Calculated properties

Calculations on Pd₈AgAu (P2/m) (in the Cu₈AgAu lattice) with DFT-r2SCAN yield a nearest-neighbor distance averaged over all atoms of 2.585 Å and a ⟨d_NN⟩ (Pd site, 12-fold coordination) of 2.629 Å. Calculations on Cs₂AgCuBr₆ (I4/mmm) ((001) biaxial strain, ε_∥ = +3%, ε_⊥ = 0) with DFT-r2SCAN yield a nearest-neighbor distance averaged over all atoms of 2.724 Å, a d_min(Cs–first shell) of 3.879 Å and a maximum first-shell Cs–neighbour separation r_max of 3.960 Å. With DFT-HSE06, we obtain for GeSnSTe (R3m) (+5.4% shear strain between [11-20] and [0001]) a nearest-neighbor distance averaged over all atoms of 2.757 Å, a d_min(S–first shell) of 2.719 Å and a maximum first-shell S–neighbour separation r_max of 3.391 Å. With DFT-r2SCAN, we obtain for Pd₃Al (Pm3̄m) (in the Pd₃Sn lattice) a nearest-neighbor distance averaged over all atoms of 2.834 Å and a ⟨d_NN⟩ (Al site, 12-fold coordination) of 2.834 Å. Calculations on a free-standing 2D crystal of Au₃Ga₃Se₄Te₂ (in the In₃Ga₃Se₄Te₂ lattice) with DFT-r2SCAN yield a nearest-neighbor distance averaged over all atoms of 2.479 Å, a thickness d from the bottommost to the topmost atom of 6.275 Å and a ⟨d_NN⟩ (Au site, 4-fold coordination) of 2.782 Å. With DFT-r2SCAN, we obtain for CoIrGe₂ (P2₁) (uniaxial ε_[001] = +1.6%, ε_⊥ = 0) a nearest-neighbor distance averaged over all atoms of 2.343 Å, a d_min(Co–first shell) of 2.301 Å and a maximum first-shell Co–neighbour separation r_max of 3.056 Å. Calculations on InSiO₃ (P3̄1m) (in the InGeO₃ lattice) with DFT-r2SCAN yield a nearest-neighbor distance averaged over all atoms of 1.790 Å and a ⟨d_NN⟩ (Si site, 3-fold coordination) of 1.683 Å. Calculations on DyTi₂InGa₃ (Fmm2) (applied [001]–[010] shear of +3.6%) with DFT-PBEsol yield a nearest-neighbor distance averaged over all atoms of 2.714 Å, a d_min(Ti–first shell) of 2.703 Å and a maximum first-shell Ti–neighbour separation r_max of 2.878 Å.